DFT results

r2SCAN meta-GGA predicts that RaSr2(O2)3 [C2/m] has a V/N of 15.3 Å³ per atom. r2SCAN+rVV10 predicts that Ta2SiTe4 [P21/c] has a V/N of 26.0 Å³ per atom. r2SCAN meta-GGA predicts that Ni34Zn12N11 [P4/mmm] has a V/N of 10.7 Å³ per atom. HSEsol predicts that Ag15Cd8InSi8Se24S8 [P1] has a V/N of 24.1 Å³ per atom. r2SCAN meta-GGA gives LiBa2AlO4 [P21] a V/N of 15.3 Å³ per atom. r2SCAN meta-GGA predicts that Ce2AsO2 [I4/mmm] has a V/N of 18.6 Å³ per atom. r2SCAN meta-GGA gives Na2BaCu4O8 [Immm] a V/N of 14.6 Å³ per atom. r2SCAN meta-GGA predicts that K2GdBr5 [Pnma] has a V/N of 31.8 Å³ per atom. r2SCAN meta-GGA gives Ta4CrSi3 [I4/mcm] a V/N of 15.1 Å³ per atom. r2SCAN meta-GGA gives B3C3N2 [P-6m2] a V/N of 9.8 Å³ per atom. r2SCAN+rVV10 gives Mg2Sn7Te10 [P4/mmm] a V/N of 31.1 Å³ per atom. r2SCAN meta-GGA predicts that Pt2GaGe2 [P63/mmc] has a V/N of 17.6 Å³ per atom. r2SCAN+rVV10 predicts that Sr2CuSiH [P63/mmc] has a V/N of 22.5 Å³ per atom. r2SCAN+rVV10 predicts that Nd3AsSe3 [I4132] has a V/N of 30.6 Å³ per atom. r2SCAN+rVV10 predicts that Na2SeS4 [P21/c] has a V/N of 23.8 Å³ per atom. r2SCAN meta-GGA gives CeCmO4 [I41/amd] a V/N of 13.2 Å³ per atom.